{"formula": "rhombohedral CuCmO2", "sg": "R-3m, no. 166", "xc": "harmonic phonons (r²SCAN+U, with PBEsol+U's Born charges)", "highest r2SCAN+U phonon frequency [1/cm]": 711}